First-principles data

hexagonal iron zinc gallium carbide (Fe4ZnGaC2) [P-6m2], neutral Zn-site vacancy, 32 atoms per supercell by PBEsol+DMFT -> largest lasting moment of a d shell in the paramagnet 1.041 μB, largest instantaneous moment of a d shell 1.939 μB
willemite (zinc silicate), Sb dopant on a Zn site (site 2 of 2), site fraction 1/12 by HISS -> calculated widest gap near the Fermi level 2.511 eV, calculated gap between filled and empty levels 2.076 eV, net spin moment of the cell 1 μB [lab value: undoped Zn2SiO4 (willemite, R-3): band gap = 5.4 eV]
tetragonal Pt-Ni compound Pt3Ni(100) [I4/mmm], 7.7 Å slab by r²SCAN -> calculated band gap 0.0 eV
A15 AlV3 by HSE -> density of states within about 0.4 eV of the Fermi level 0.700 states/eV per atom, spin polarisation near the Fermi level -43.56 %, largest spin moment on one atom 0.551 μB
cubic Mg-Au compound Mg7Au [Fm-3m], Ca dopant on a Mg site (next to 12 Mg), site fraction 1/56 by rMS-RPBEl (remark: doubtful) -> density of states within about 0.4 eV of the Fermi level 0.474 states/eV per atom
monoclinic niobium vanadium boride (NbV3B4) [Cm] by AM05 (remark: doubtful: it includes the strain energy of another functional's geometry) -> energy of mixing from NbB and VB in the Cmcm structure 49.54 meV/atom
tetragonal La-Y-Au-Ag compound LaYAu8Ag4 [P4/mmm] by r²SCAN -> formation energy -0.5 eV per atom
tetragonal W-Mo compound W3Mo [P4/mmm], neutral W-site vacancy (next to 4 Mo and 4 W), in the tungsten-rich limit, using a cell of 32 atoms by GGA-PBEsol (remark: doubtful) -> formation energy 3.4 eV